{"compound": "TaNbCo6", "space_group": "P-6m2", "system": "+1.5% uniaxial strain along [11-20], other dimensions held", "method": "DFT-PBE", "mean distance to the nearest neighbour [Å]": 2.491, "shortest distance from Ta to its first shell of neighbours [Å]": 2.592, "longest distance from Ta to its first shell of neighbours [Å]": 2.621}
{"compound": "IrLi₂O₆Os", "space_group": "R3̄", "system": "-3% biaxial strain parallel to (0001), zero out-of-plane strain", "method": "DFT-PBE", "mean distance to the nearest neighbour [Å]": 1.868, "shortest distance from Os to its first shell of neighbours [Å]": 1.916, "longest distance from Os to its first shell of neighbours [Å]": 1.916}